First-principles data

Calculations on Mo in place of Ni at the NiAl(110)/Ta(110) (bcc) coincidence interface (most favourable solute site, one atom per 0.70 nm² of interface, 2:3 surface-cell matching, twisted by 0°, Ta lattice strained 0.1% and 0.1%) with DFT-r2SCAN (remark: an idealized interface, with no sites tried inside the Ta) yield a solute-to-nearest-Al distance for the Mo solute of 2.57 Å, a solute-to-nearest-Ta distance for the Mo solute of 2.62 Å, a solute-to-nearest-Ni distance for the Mo solute of 2.91 Å, a Bader partial charge of the Mo impurity atom of -1.70 e, an atomic magnetic moment of the Mo solute, Hirshfeld partitioning of 0.00 μB and a Voronoi volume of the Mo solute of 14.6 Å³.